DFT results

Q: What does r2SCAN on HSE06 geometries give for V_N-Ge_Al in w-AlN (charge -3, spin 1/2, about Cs symmetry, nucleus: Al with 3 N at 1.90 to 1.93 Å and 1 Ge at 2.34 Å, 2.34 Å from the atom with the most spin, mean of 2 alike) (remark: the isotropic part lacks core polarization)?
A: The isotropic component of the aluminum-27 hyperfine interaction is 101 MHz and the ²⁷Al anisotropic hyperfine constant b (A∥ = a + 2b) is 9.65 MHz.

Task: estimate the HSE06 on r2SCAN geometries result for an O atom (bonded to 2 In and 1 Zn; 2.97 Å from the defect) at an O vacancy holding one H (charge -1; as H on metal; the missing O was bonded to 1 In, 2 Ga and 1 Zn; nearest metals Zn at 1.9 Å, Ga at 1.9 Å, In at 2.5 Å, Ga at 2.9 Å and Ga at 3.1 Å) in a-InGaZnO4 (remark: such values missed their lab check; a learned potential made the glass; it may ionize in a larger cell; metals trap two of the electrons, and in HSE06 such forms are almost never as stable as charge +1; includes a lasting rearrangement of the glass).
Answer: electric quadrupole coupling constant C_Q of the O-17 nucleus 5.23 MHz

Task: estimate the HSE06-D3(BJ)//r2SCAN+rVV10 result for the ligand transfer F* + SiHCl(CH3)2 → Cl* + SiHF(CH3)2, which hands Cl to a top Ga atom (originally bonded to 3 N and 3 F) on GaN(0001) with three F for every four top Ga atoms (1.40 nm² cell) (remark: not checked against measurements; other bonds change too; the polar slab has an unscreened field).
Answer: ΔE (separated reactants → separated products) -0.71 eV and product desorption energy 1.33 eV

Task: estimate the harmonic transition-state theory on optB88-vdW//rev-vdW-DF2 result for the reaction Ni(Me-amd)2* → Ni(Me-amd)* + Me-amd* on Al/Ni-terminated NiAl(110) precovered with 5.5 C2H5 per nm² (1.64 nm² cell, Me-amd: N,N'-dimethylacetamidinate) (remark: the same calculation in rev-vdW-DF2 missed its lab check on clean surfaces' barriers; the layer rearranges into a lower form than its reference; the barrier may be far too high, as the path may not begin at the reactant's lowest pose; counts from the reactant's rearranged layer; the top may be too high, as its layer is in a higher form than the reactant's; the search may have missed a lower arrangement of the layer; the barrier may be far too high, as the top wasn't joined to the reactant; getting through the layer probably has a higher barrier; no saddle, as the path falls straight to the products; may be too fast, as any rise to the separated fragments isn't counted).
Answer: log10(k_f/s⁻¹) at 200 °C -5.3, log10(k_f/s⁻¹) at 300 °C -3.1 and log10(k_f/s⁻¹) at 400 °C -1.5

Q: What does HSE06 on r2SCAN geometries give for an O atom (bonded to 2 In and 1 Ga at 1.83 to 2.15 Å) in amorphous InGaO_x (In/Ga = 3/1) (defect-free, quenched sample 8) (remark: such values missed their lab check; a learned potential made the glass)?
A: The electric quadrupole coupling constant C_Q of the O-17 nucleus is 6.23 MHz.

Task: estimate the PBEsol ΔSCF on r2SCAN+rVV10 geometries result for a C atom (in C8H21N2Si; bonded to 3 H and C; one of 6 alike) of reacted SiH2(NHtBu)2 (split into C8H21N2Si (on O) and H (on Mo)) on Mo(110)-(2×1) with 0.5 ML of O in threefold hollow sites (coverage 0.55 per nm²) (remark: not checked against measurements; other products may be lower).
Answer: core-level C 1s binding-energy shift (relative to C bonded to 3 H and C in gaseous SiH2(NHtBu)2, after adding the adsorbate-free surface's work function) -0.42 eV

Task: estimate the HSE06 hybrid DFT result for interstitial chlorine near the interface between amorphous Al2O3 and the underlying amorphous InGaZnO4 (0.9 Å into the amorphous InGaZnO4 from interface 1, bonded to 1 Ga + 1 Zn at charge +1, bonded to 1 Ga + 1 Zn at charge -1) (remark: one site in one model; a metastable level; the glass itself may hold the carrier; includes a wider rearrangement of the stack; the defect moves or rebonds away from this site; not converged with the cell's size; this method missed its lab check).
Answer: (0/-1) charge transition level above the VBM of amorphous InGaZnO4 0.57 eV, conduction band minimum of amorphous InGaZnO4 minus the (0/-1) charge transition level 2.05 eV, (0/-1) charge transition level above the VBM of amorphous Al2O3 0.17 eV and conduction band minimum of amorphous Al2O3 minus the (0/-1) charge transition level 5.27 eV

Task: estimate the HSE06 on r2SCAN geometries result for the recoil ejection of SiF from the surface of F-modified H-Si(110) (originally one H on each top Si, 2.4 F/nm² in place of H) (kick along the outward normal to the group SiF as a whole, which has 3 Si-Si bonds to the surface and whose Si lies 1.31 Å below the highest atom, 1.25 nm² cell at 0 K) (remark: the same calculation in r2SCAN missed its lab check on differences between elements' cohesive energies).
Answer: neutral SiF removal energy at frozen geometry 6.64 eV